Calculated properties

compound, space group, system, method, remark, result
amorphous phase of InGaZnO₄ (270 K/ps quench), -, "In atom (bonded to 6 O; 3.56 Å from the defect) at interstitial H (charge -1; as H on metal; nearest metals Zn at 1.7 Å, In at 1.8 Å, Zn at 2.9 Å, Ga at 3.2 Å and In at 3.4 Å)", LAK on r2SCAN geometries, "such values missed their lab check, which had only other elements; a learned potential made the glass; usually not the lowest form at this charge; includes a lasting rearrangement of the glass; the sign means little, as η is near 1", C_Q (e²qQ/h) of ¹¹⁵In -178 MHz
2H AlCu₃ martensite, -, with the a axis shorter than b, RPBE, not checked against measurements, A_FS (sum of spin-up and spin-down) 39.4 Å⁻²; mean Fermi velocity v_F 10.0 ×10⁵ m/s; N(E_F) 0.343 states/(eV atom)
isolated neutral O–V diatomic system, -, "lowest electronic state found, classical scattering by the repulsive part of the potential, O striking V at rest, by laboratory energy", scalar-relativistic r2SCAN, not checked against measurements, nuclear stopping cross section at 131 eV 93.4 eV Å²; nuclear stopping cross section at 394 eV 169 eV Å²; nuclear stopping cross section at 1314 eV 275 eV Å²; nuclear stopping cross section at 3942 eV 341 eV Å²
*CHNH₂ → *CNH₂ + *H over Cu(111), -, -, harmonic transition-state theory on rev-vdW-DF2, this method missed its lab check on barriers, "log10(k_1/s⁻¹), forward step, T = 200 °C 5.7; log10(k_1/s⁻¹), forward step, T = 300 °C 6.9; log10(k_1/s⁻¹), forward step, T = 400 °C 7.8; log10(k_rev/s⁻¹) at 300 °C, per site at unit coverages 7.6"
BH3 adsorbed on amorphous Al2O3 with 7.2 OH per nm², -, "coverage 0.90 per nm², intact", rev-vdW-DF2//r2SCAN+rVV10, "not checked against measurements; one small patch, and a learned potential made the glass; counts from the monomer, though the vapour can be largely dimers; the surface is metastable, as it has a lower form; a bond of the surface opens", E_ads (negative for stable adsorption) -1.56 eV
cubic indium(III) oxide, -, "magnesium-vacancy pair (Mg_{In}–Vac_{O}), charge +2, spin 1/2, on the In site with 6 O at a mean 2.19 Å, about C1 symmetry, nucleus: In with 6 O at 2.11 to 2.27 Å, 2.27 Å from the atom with the most spin", PBEsol on HSE06 geometries, the isotropic part lacks core polarization, Fermi contact hyperfine parameter a of ¹¹⁵In -57.4 MHz; ¹¹⁵In anisotropic HF coupling A_aniso (A∥ = A_iso + 2A_aniso) -1.54 MHz
oxygen vacancy in amorphous In–Zn–O (In:Zn = 1:5), -, "24 sampled sites that can trap electrons, Fermi level at the conduction band minimum", r2SCAN, a learned potential made the glass; not checked against measurements, fraction of sites with thermodynamically stable charge state +2 100 %
transition state of the gas-phase ligand exchange MoO2(acac)2 + Si2H6 → MoH(O)2(acac) + CH3C(O)CHC(CH3)OSiH2SiH3, -, singlet path; acac: acetylacetonate, ωB97X-D3(BJ), -, bond-forming Si···O distance 2.01 Å; MBO(Si···O) for the bond being formed 0.48
adlayer of NbCp on Si-terminated NbSi2(10-12), -, 2.05 nm² cell, r2SCAN+rVV10//rev-vdW-DF2, not checked against measurements; the surface itself rearranges, "average formation energy per adsorbed species at 2.0 per square nanometre, referred to solid niobium and the gases CH₄ and H₂ 3.93 eV; average formation energy per adsorbed species at 2.4 per square nanometre, referred to solid niobium and the gases CH₄ and H₂ 4.05 eV; average formation energy per adsorbed species at 2.9 per square nanometre, referred to solid niobium and the gases CH₄ and H₂ 4.22 eV; average formation energy per adsorbed species at 3.4 per square nanometre, referred to solid niobium and the gases CH₄ and H₂ 4.43 eV; average formation energy per adsorbed species at 4.9 per square nanometre, referred to solid niobium and the gases CH₄ and H₂ 5.34 eV"
reaction SiCH3* → CH3* + Si* on Si-terminated tetragonal MoSi2(112), -, -, rev-vdW-DF2, not checked against measurements; the surface itself rearranges, reaction energy with each species adsorbed separately -0.40 eV
a shorted capacitor of wurtzite AlN (0001) between NiAl(110) electrodes, -, "8 cation planes thick, CsCl-type NiAl strained to fit the film, abrupt single-domain model", r2SCAN+rVV10, not checked against measurements, average out-of-plane polar off-centering of cations relative to anions in the bulk 0.59 Å
titanium disilicide, Fddd, "Ti-site Ni at a (001) planar stacking fault (SF), with a shift of 1/4[110], axes b < a < c", r2SCAN, -, "Q_Bader(Ni), site nearest the fault plane -0.14 e; nearest-neighbour distance of Ni at the site closest to the fault plane 2.502 Å; Bader charge on Ni in the bulk-like region far from the fault -0.14 e; distance between Ni and its closest neighboring atom, far from the fault 2.486 Å; V_rel (far from the fault) -5.2 Å³"
"dissociative electron ionisation of an isolated BCl₂(NH₂) molecule into BCl(NH₂)⁺, atomic chlorine and 2 outgoing electrons", -, -, CCSD(T)//ωB97X-D3(BJ), not checked against measurements, thermodynamic threshold (T = 0 K) 12.01 eV
N₂* dissociation to 2 N* on Rh(111) pre-covered with 9.9 O atoms/nm², -, 1.01 nm² cell, optB88-vdW//rev-vdW-DF2, "the same calculation in rev-vdW-DF2 missed its lab check on clean surfaces' barriers; the barrier may be too high, as the path starts above the reactants' lowest state; the layer rearranges into a higher form than its reference, and a lower one may exist; the search may have missed a lower arrangement of the layer", E_a from the adsorbed reactant 3.99 eV; transition-state energy referenced to the vapour-phase reactant 3.80 eV
methylated a-SiO₂ (SiOCH model) with 2.8 Si-CH₃ and 1.4 OH per nm², -, "reaction [C4H9O3P]H* + Ru(EtCp)2 → [C4H9O3P]Ru(EtCp)* + EtCpH (Ru(EtCp)2 = bis(ethylcyclopentadienyl)ruthenium) at a full inhibitor layer of butylphosphonic acid (bound by BuPO3H2 + OH* → PC4H10O3* + H2O; 0.7 per nm²), 1.45 nm² cell, gas at 10 Pa", transition-state theory on ωB97M-V//r2SCAN+rVV10, not checked against measurements; one patch of a glass that a learned potential made; the slab may have a lower form; with estimated vibrations, "activation energy for reaction out of the adsorbed state from the Arrhenius equation at 250 °C 2.37 eV; log10 of the forward rate constant from the adsorbed state (s⁻¹) at 250 °C -9.7; log k_b (base 10, backward reaction, s⁻¹) at 250 °C 4.0; E_a,des of the gaseous product at 250 °C (Arrhenius) 1.02 eV; log10 of the desorption rate constant of the gaseous product in s⁻¹ at 250 °C 9.4; log10 of the reaction probability at 250 °C -19.7"
AlMe2Cl adsorbed on bare amorphous HfO2, -, "coverage 0.84 per nm², intact", ωB97M-V//r2SCAN+rVV10, "not checked against measurements; one small patch, and a learned potential made the glass; counts from the monomer, though the vapour can be largely dimers", E_ads (negative for stable adsorption) -3.36 eV